DFT results

## Ca1 Cu1 O12 P3 Ti1 [R3c]
r2SCAN results
calculated lowest direct bandgap: 1.11 eV

## lead nickel cobalt oxide (PbNiCo$_{3}$O$_{8}$) [C2/m]
HSE06 results
calculated lowest direct bandgap: 1.26 eV
calculated band gap with SOC: 1.27 eV